According to DFT (r2SCAN), the (110) face of monoclinic CaZn3Ge2 in C2/m (7.8 Å film) has a surface energy of 0.75 J/m².
At the PBEsol+DMFT level, Li on the Cu site (site 5 of 6) in trigonal CoCu6Al3 in P3m1 (4.17% Li) shows a highest long-lived on-site d-electron moment in the paramagnetic (PM) phase of 0.485 μB and a maximum short-time (τ = 0) d-shell moment of 1.480 μB.
According to DFT (PBEsol), cubic Zr6AgGa in Pm-3 has an average DOS within approximately ±0.4 eV of the Fermi level of 0.930 states/eV per atom.
According to DFT-LDA, the (100) face of tetragonal RbKMgH4 in I4mm (10.1 Å film) (remark: doubtful: it includes the strain energy of another functional's geometry) has a surface energy of 0.48 J/m².
According to vdW-DF-C09, CsRbPtBi2 in Cmcm has an electron effective mass of 0.23 m_e.
At the SOGGA level, Ga on the Si site in tetragonal ordered ZrTiGe0.5Si0.5 in P4mm (1 in 4) shows an average DOS within approximately ±0.4 eV of the Fermi level of 0.856 states/eV per atom.
According to optB88-vdW, a neutral missing Ta atom (site 2 of 2) in orthorhombic TaWMoP3 in Pmm2 (48-atom cell) has an average DOS within approximately ±0.4 eV of the Fermi level of 0.396 states/eV per atom.
At the hybrid DFT (HSE06) level, Te on the I site in tetragonal RbAgI2 in I-4m2 (1 in 18) shows a calculated largest energy gap near the Fermi level of 1.683 eV, a calculated E_LUMO − E_HOMO of 1.215 eV, a net μ_spin per cell of 1 μB and a maximum site-projected spin moment of 0.485 μB.